ordered Hf0.5Ti0.5N (space group R-3m), (11-20)-oriented surface, thickness t = 9.3 Å; r2SCAN; surface energy σ 2.87 J m-2